Computed values

ReTi5O12 [#13] was studied in r²SCAN+U, where its shear modulus G equals 61 GPa and its Young's modulus (Y) equals 164 GPa.

Within r2SCAN, RbPO3 [P212121] is found to have a shear modulus G of 16 GPa and a Young's modulus (Y) of 40 GPa.

OsBi3O7 [#4] was studied in r2SCAN, where its shear modulus G equals 59 GPa and its Young's modulus (Y) equals 151 GPa.

Within r2SCAN, ZrNb5C6 [C2/m] is found to have a shear modulus G of 206 GPa and a Young's modulus (Y) of 502 GPa.

Within r²SCAN+U, BiCrO3 [Pnma] is found to have a shear modulus G of 88 GPa and a Young's modulus (Y) of 228 GPa.

Cr2Se2IBr [#6] was studied in r²SCAN+rVV10, where its shear modulus G equals 18 GPa and its Young's modulus (Y) equals 46 GPa.

Ca2SBr2 [#164] was studied in r²SCAN+rVV10, where its shear modulus G equals 14 GPa and its Young's modulus (Y) equals 35 GPa.

CrMn4C3 [Cmcm] was studied in PBEsol, where its shear modulus G equals 134 GPa and its Young's modulus (Y) equals 332 GPa.

SrMn2Co2GaAl2As [P4mm] was studied in r2SCAN, where its shear modulus G equals 55 GPa and its Young's modulus (Y) equals 132 GPa.

Rb3LiMn2ScF11 [C2/m] was studied in r²SCAN+U, where its shear modulus G equals 24 GPa and its Young's modulus (Y) equals 62 GPa.

Within r2SCAN, TiZnN2 [#9] is found to have a shear modulus G of 62 GPa and a Young's modulus (Y) of 166 GPa.

SbAs [R-3m] was studied in r2SCAN, where its shear modulus G equals 10 GPa and its Young's modulus (Y) equals 27 GPa.

IrBa3O6 [#148] was studied in r2SCAN, where its shear modulus G equals 32 GPa and its Young's modulus (Y) equals 85 GPa.

Mn13Pd7Zn [Imm2] was studied in r2SCAN, where its shear modulus G equals 53 GPa and its Young's modulus (Y) equals 138 GPa.

zinc-blende BeS was studied in r2SCAN, where its shear modulus G equals 70 GPa and its Young's modulus (Y) equals 169 GPa.

TiFeLaSrSiN3 [#129] was studied in PBEsol, where its shear modulus G equals 54 GPa and its Young's modulus (Y) equals 145 GPa.